Simulation summary

PET-OMat-S (machine-learned potential) run on Nd3GeN in Pm-3m, No. 221 (remark: without LO-TO splitting) finished: top optical phonon = 394 cm⁻¹
PBEsol run on Cu4Co3IrTe8 in R-3m (remark: without LO-TO splitting) finished: top optical phonon = 271 cm⁻¹
SevenNet-l3i5 (machine-learned potential) run on Cu2AuLa in R3m, No. 160 (remark: without LO-TO splitting) finished: top optical phonon = 165 cm⁻¹
PBEsol run on BiZrTi in P4/nmm, No. 129 (remark: without LO-TO splitting) finished: top optical phonon = 222 cm⁻¹
PET-OMat-S (machine-learned potential) run on MoZrCN in P3m1, No. 156 (remark: without LO-TO splitting) finished: top optical phonon = 708 cm⁻¹
SevenNet-l3i5 (machine-learned potential) run on Pd6TiY in Pmm2, No. 25 (remark: without LO-TO splitting) finished: top optical phonon = 200 cm⁻¹
SevenNet-0 (machine-learned potential) run on ordered Hg0.4Zn0.6Se in R3m, No. 160 (remark: without LO-TO splitting) finished: top optical phonon = 203 cm⁻¹
PBEsol run on InAu3Mn in P21/m, No. 11 (remark: without LO-TO splitting) finished: top optical phonon = 176 cm⁻¹
PBEsol run on FeAg12In3 in P4/mmm (remark: without LO-TO splitting) finished: top optical phonon = 184 cm⁻¹
PET-OMAD-S (machine-learned potential) run on RuTa8 in I4/mmm, No. 139 (remark: without LO-TO splitting) finished: top optical phonon = 174 cm⁻¹
PET-OMat-S (machine-learned potential) run on Pd6BBi2 in Fm-3m (remark: without LO-TO splitting) finished: top optical phonon = 490 cm⁻¹
PBEsol run on Sn8AuNi in C222, No. 21 (remark: without LO-TO splitting) finished: top optical phonon = 175 cm⁻¹
MACE-MPA-0+D3(BJ) (machine-learned potential) run on MoY6O12 in R-3, No. 148 (remark: without LO-TO splitting) finished: top optical phonon = 740 cm⁻¹
PET-OMat-S (machine-learned potential) run on ZrNiGeAs in P4/nmm, No. 129 (remark: without LO-TO splitting) finished: top optical phonon = 251 cm⁻¹
PBEsol run on Ta2CoIrSi2 in P-4m2 (remark: without LO-TO splitting) finished: top optical phonon = 391 cm⁻¹
PET-OMAD-S (machine-learned potential) run on MoTaN2 in Pmma, No. 51 (remark: without LO-TO splitting) finished: top optical phonon = 651 cm⁻¹